First-principles data

LaMnZn2 [P4/mmm] | DFT (PBEsol) | volume: 18 A^3/atom
trigonal MoSSe [P3̄m1] | PBE+D3(BJ) | volume: 18 A^3/atom
V3ReS8 [Pmm2] | r²SCAN+D3(BJ) | volume: 17 A^3/atom
cubic Ta₃SiC₄ [P4̄3m], uniaxially strained by +3% along [001] | r2SCAN meta-GGA | volume: 13 A^3/atom
tetragonal Tl₂Sn₂H₅Br [P4/mmm], P = 1 GPa | WC | volume: 19 A^3/atom
orthorhombic Sr₂ZrTiO₆ [Amm2] | rigid-ion Morse (force field) (remark: doubtful) | volume: 13 A^3/atom
orthorhombic FeTeSe [Pmn2₁] | PET-OMat-S (machine-learned potential) | volume: 19 A^3/atom
trigonal ZrSSe [P3m1] | optB88-vdW | volume: 24 A^3/atom